Simulation summary

bare Mo(110), band of the antisymmetric C-H stretch of CH3 bonded to O (2 modes per cell) at the reacting site before the step OMe* → O* + CH3* (earlier: OMe is adsorbed alone), 1.1 nm² cell | r2SCAN+rVV10 (remark: such values missed their lab check in r2SCAN+rVV10) | harmonic freq. (intensity-weighted avg.): 3096 cm⁻¹ | 0→1 transition wavenumber (Morse oscillator estimate): 2965 cm⁻¹ | harmonic frequency of the deuterated isotopologue (D replacing H): 2298 cm⁻¹
diamond-cubic germanium, phosphorus at a substitutional site next to sulfur at a substitutional site, at the measured lattice, charge +1, C3v symmetry, local vibrational mode: the 2nd highest of 2, 2-fold degenerate | HSE06 | harmonic wavenumber for a supercell of 64 lattice sites with single-k-point sampling: 318 cm⁻¹
α-cristobalite SiO2(101) with 4.9 single silanols per nm², band of the bend of OH bonded to Si (mixed with the Si-O stretch of OH bonded to Si; motion of the slab's own bonds; one mode per cell) at the reacting site after the step O-HfBr3* + H → O-HfBr2* + HBr (earlier: HfBr4 binds at O-H and loses Br as HBr), 1.6 nm² cell | PBEsol (remark: such values missed their lab check in r2SCAN+rVV10; the product may have lower forms) | wave number (harmonic): 908 cm⁻¹
pristine Si(001)(2×1), gain peak (mostly the symmetric N-H stretch of NH2 bonded to Ge) in the infrared difference spectrum (after less before, reacting groups only, field normal to the surface, 20 cm-1 line width) of the step NH3(g) → NH2* + H* (at neighbouring atoms of two dimers in one row (bare Ge and bare Ge)), 2.4 nm² cell | r2SCAN+rVV10 (remark: the product may have lower forms) | wave number (harmonic): 3452 cm⁻¹
monoclinic HfO2(001) surface after amination, with 3.8 bridging NH2 per nm² and 3.8 bridging OH per nm², band of the O-H stretch of hydrogen-bonded OH bonded to two Hf (the lower in wavenumber of 2 such; one mode per cell) at the reacting site after the step N-H* + MoO2Cl2 → N-MoO2Cl* + HCl, 1.1 nm² cell | PBEsol (remark: such values missed their lab check in r2SCAN+rVV10; the product may have lower forms) | wave number (harmonic): 2502 cm⁻¹
clean Ru(0001) surface, band of the symmetric Si-C stretch of CH3 bonded to Ru and Si (one mode per cell) at the reacting site before the step Cl* + SiMe3* → SiMe3Cl (earlier: SiMe3Cl dissociates at its bond to Cl), 1.0 nm² cell | r2SCAN+rVV10 (remark: such values missed their lab check in r2SCAN+rVV10) | wave number (harmonic): 577 cm⁻¹ | harmonic frequency of the deuterated isotopologue (D replacing H): 539 cm⁻¹
C-type yttria, substitutional zirconium on the yttrium site next to an oxygen self-interstitial, charge +1, C1 symmetry, local vibrational mode: the only one, mainly a stretch of O-O | RPBE at r2SCAN's lattice (remark: its lab check passed, but had no case like this) | wave number within the harmonic approximation: 881 cm⁻¹
clean Cu(111) surface, band of the rock of CH3 bonded to N (the 2nd highest in wavenumber of 3 such; one mode per cell) at the reacting site after the step SiMe3(NMe2) → SiMe3* + NMe2*, 0.9 nm² cell | PBEsol (remark: such values missed their lab check in r2SCAN+rVV10; the product may have lower forms) | wave number (harmonic): 1078 cm⁻¹
ZB gallium arsenide, substitutional oxygen on the arsenic site next to substitutional tin on the gallium site, charge 0, C3v symmetry, local vibrational mode: the only one, 2-fold degenerate | PBEsol at r2SCAN's lattice | harmonic wavenumber for a supercell of 64 lattice sites with single-k-point sampling: 390 cm⁻¹
(2×2)-O/Ir(111), 0.25 ML in fcc hollow sites, band of the bend of CH bonded to two C, Ir and Pt (the 3rd highest in wavenumber of 4 such; one mode per cell) at the reacting site after the step Pt(MeCp)Me3 → C9H15Pt* + H* (Pt(MeCp)Me3 dissociates at a C-H bond of the ring's methyl), 1.0 nm² cell | PBEsol (remark: such values missed their lab check in r2SCAN+rVV10; the product may have lower forms) | wave number (harmonic): 895 cm⁻¹
ZrSiO4 [I41/amd], P on Si's site, charge +1, D2d symmetry, local vibrational mode: the only one | r2SCAN (remark: its lab check passed, but had no case like this; may lie within the host's longitudinal optical band) | wave number within the harmonic approximation: 1130 cm⁻¹
a-InGaZnO4 (6.9 OH/nm²), band of the bend of OH bonded to Ga and In (the lower in wavenumber of 2 such; one mode per cell) at the reacting site after the step O-H* + O-MoO2Cl* → (O)2MoO2* + HCl (earlier: MoO2Cl2 binds at O-H and loses Cl as HCl), 1.2 nm² cell | rev-vdW-DF2 (remark: such values missed their lab check in r2SCAN+rVV10; one small patch, and a learned potential made the glass; the product may have lower forms) | wave number (harmonic): 741 cm⁻¹
otherwise clean Si0.75Ge0.25(001)-2×1, band of the Si-Cl stretch of Cl bonded to Si (one mode per cell) at the reacting site before the step Cl* + H* → HCl(g) (at neighbouring atoms of two dimers in one row (Si-Cl and Si-H)), 2.4 nm² cell | PBEsol | wave number (harmonic): 495 cm⁻¹
zinc-blende Si0.5Ge0.5, substitutional boron on the germanium site next to a silicon-site vacancy, an ordered alloy, charge -1, C3v symmetry, local vibrational mode: the 3rd highest of 3, 2-fold degenerate, in a phonon gap | RPBE at r2SCAN's lattice (remark: its lab check passed, but had no case like this; the ground state's spin is unsure; another spin is lower in r2SCAN) | harmonic wavenumber for a supercell of 64 lattice sites with single-k-point sampling: 267 cm⁻¹
4H-silicon carbide, substitutional phosphorus on the silicon site next to substitutional sulfur on the carbon site, 4H polytype, charge +1, Cs symmetry, local vibrational mode: the 3rd highest of 3, mostly of atoms other than the defect's P, in a phonon gap | PBEsol at r2SCAN's lattice (remark: its lab check passed, but had no case like this) | wave number within the harmonic approximation: 674 cm⁻¹
zircon-type hafnium silicate, substitutional lanthanum on the hafnium site next to hydrogen at an interstitial site, charge 0, C1 symmetry, local vibrational mode: the 2nd highest of 4, a bend or wag of H across its bond to O | r2SCAN | wave number within the harmonic approximation: 1252 cm⁻¹ | harmonic wavenumber for a supercell of 96 lattice sites with single-k-point sampling: 1274 cm⁻¹ | ω_harm (¹⁶O→¹⁸O, one O at 0.99 Å from defect H): 1249 cm⁻¹